Computed values

The (11-20) face of intermetallic YNi2CuGa4 (space group R-3m, No. 166) (d_slab = 4.1 Å) was studied in vdW-DF2 (remark: doubtful: it includes the strain energy of another functional's geometry), where its E_surf equals 0.68 J m-2.
The (110) face of Ba2HgAsBi (space group Cmc2_1, No. 36) (d_slab = 9.2 Å) was studied in hybrid DFT (HSE06), where its calculated bandgap equals 1.07 eV.
The point defect Hf_Ga (q = 0) in hafnium gallium tin nitride Hf4GaSnN2 (space group P-6m2, No. 187) (32-atom supercell) was studied in DFT (r2SCAN), where its mean density of states in a window of roughly ±0.4 eV centred on E_F equals 0.381 states/eV per atom.
The point defect In_i (q = 0) in lanthanum indium oxide La9In3O2 (space group P-3m1, No. 164) (28-atom supercell) was studied in DFT (r2SCAN), where its mean density of states in a window of roughly ±0.4 eV centred on E_F equals 0.848 states/eV per atom.
InGaAl8As8Sb2 (space group Pm, No. 6) was studied in DFT (PBEsol), where its volume equals 24.6 Å3/atom.
The (101) face of intermetallic La2Cu2Ga (space group P4/mbm, No. 127) (d_slab = 3.5 Å) was studied in hybrid DFT (HSE06), where its workfunction equals 2.73 eV.
The (100) surface of ZrTi2SiO8 (space group Cmmm) (9.5 Å film) was studied in DFT (r2SCAN), where its E_surf equals 1.16 J m-2.
Al2Sn2Si2O11 (space group P-1, No. 2) was studied in r2SCAN+D3(BJ) (remark: doubtful: the cell and its end members may not have kept one structure), where its enthalpy of mixing ΔH_mix from the P-1 end members Al2Si4O11 and Al2Sn4O11 equals 107.4 meV per atom.
SrCu3 (space group P63/mmc) was studied in DFT (r2SCAN), where its lattice parameter a equals 4.173 Å, its unit cell dimension c equals 10.47 Å, its mass per unit volume equals 5.855 g/cm3, its average nearest-neighbor distance equals 2.572 Å and its shortest interatomic contact equals 2.436 Å.
The (11-20) face of CaAl2Si2-type BaMg2As2 (d_slab = 11.2 Å) was studied in hybrid DFT (HSE06), where its calculated lowest direct band-gap energy E_dir equals 1.764 eV.
Within DFT (PBEsol), the (110) face of intermetallic MnFe8 (space group I4/mmm, No. 139) (d_slab = 11.8 Å) is found to have a workfunction of 4.97 eV.
The point defect Zn_Bi in Bi2Ge3O9 (space group P6_3/m, No. 176) (1 in every 4 substituted) was studied in r2SCAN-L (remark: doubtful: the moment doesn't fit the electron count, so bands are partly filled on this k-mesh), where its calculated largest gap near E_F equals 3.540 eV and its calculated energy separation between the highest filled and lowest empty states equals 0.000 eV.
Within HSEsol, the (100) face of scandium hafnium tantalum oxide ScHfTaO6 (space group P4_2nm, No. 102) (d_slab = 9.6 Å) is found to have an electron affinity (EA) of 3.63 eV.
The (110) surface of MnFe3PtNi3 (space group P4mm) (3.7 Å film) was studied in DFT (r2SCAN), where its E_surf equals 2.19 J m-2.
Within DFT (PBEsol), the point defect V_In (q = 0) in intermetallic PdAuAgIn (space group P4_2/mmc, No. 131) (32-atom supercell, referenced to the pure elements) is found to have a ΔE_f of 1.59 eV.
Within DFT (PBEsol), AgBC4PN3 (space group R3m, No. 160) (remark: doubtful) is found to have a hole effective mass (harmonic mean over directions) of 2.135 m_e.
The point defect Ni_Li in intermetallic Li2MgIn (space group Fm-3m, No. 225) (1 in every 16 substituted) was studied in DFT (r2SCAN), where its lattice parameter a equals 6.622 Å, its average distance from the dopant site to its 8 nearest neighbors equals 2.745 Å and its volume change per atom equals -2.301 %.
Within HISS, the point defect V_Ge (q = 0) in zirconium copper aluminum germanide Zr3CuAl3Ge2 (space group P-62m, No. 189) (27-atom supercell) is found to have a mean density of states in a window of roughly ±0.4 eV centred on E_F of 0.382 states/eV per atom.
The (110) surface of Y2NiF8 (space group C2/m) (16.5 Å film) was studied in hybrid DFT (HSE06), where its average nearest-neighbor distance equals 2.049 Å, its extent of the slab's atomic coordinates along the surface normal equals 16.32 Å and its shortest interatomic contact equals 1.913 Å.
Within r2SCAN+D3(BJ)-ATM, In2Ga3As3Sb2 (space group Cm, No. 8) is found to have a volume of 27.0 Å3/atom.
Within HISS+SOC, the (110) face of copper gallium germanide CuGaGe (space group F-43m, No. 216) (d_slab = 8.2 Å) is found to have a workfunction of 4.61 eV.
Within hybrid DFT (HSE06), Sb substituting for Te in InBiTe (space group Pnma) (25% Sb) is found to have a calculated largest gap near E_F of 0.643 eV and a calculated energy separation between the highest filled and lowest empty states of 0.000 eV.
P substituting for C in MgTi2C (space group R3m) (1 in 7) was studied in DFT-LDA (remark: doubtful: it includes the strain energy of another functional's geometry), where its energy of substitution equals 0.29 eV.
Ba2Sr2P2O (space group I4/mmm) was studied in optB88-vdW, where its formation enthalpy equals -1.89 eV/atom.